HSE run on MnInPuCl6 (P-31c) finished: magnitude of the largest Pu magnetic moment within atomic spheres = 4.71 μ_B, magnitude of the largest Mn magnetic moment within atomic spheres = 4.50 μ_B
HSE run on ZnCrF5 (P21/c) finished: magnitude of the largest Cr magnetic moment within atomic spheres = 2.40 μ_B
HSE run on Ag3CrI2F6 (#12) finished: magnitude of the largest Cr magnetic moment within atomic spheres = 2.26 μ_B, magnitude of the largest Ag magnetic moment within atomic spheres = 0.25 μ_B, magnitude of the largest I magnetic moment within atomic spheres = 0.18 μ_B
HSE run on CsErCuSe3 (#63) (remark: 4f moments left out) finished: magnitude of the largest Cu magnetic moment within atomic spheres = 0.31 μ_B, magnitude of the largest Se magnetic moment within atomic spheres = 0.16 μ_B